At the r²SCAN+rVV10 level, Ra3SrTe4 (space group Cmmm) shows an effective electron mass in the b direction of 0.38 m_0, an electron m* (∥ a) of 0.44 m_0 and an electron effective mass along c of 0.44 m_0.